Calculations on an As-on-O substitution in baddeleyite-type HfO₂ (charge 0, spin 1/2, on the O site with 3 Hf at a mean 2.08 Å, about C1 symmetry, nucleus: Hf with 6 O at 2.06 to 2.28 Å and 1 As at 2.50 Å, 2.5 Å from the atom with the most spin) with PBEsol on HSE06 geometries (remark: this charge is never the stable one) yield an atomic spin population (Voronoi partitioning) of 0.069 electrons.